Calculated properties

LiNi3O4 (C2/m), start: r²SCAN+U; spin-polarised G₀W₀@r2SCAN+U; energy of the lowest unoccupied d state above the CBM (G0W0 from r2SCAN+U): 0.00 eV
calcite-type vanadium borate, start: r²SCAN+U; spin-polarised G₀W₀@r2SCAN+U; energy of the lowest unoccupied d state above the CBM (G0W0 from r2SCAN+U): 0.00 eV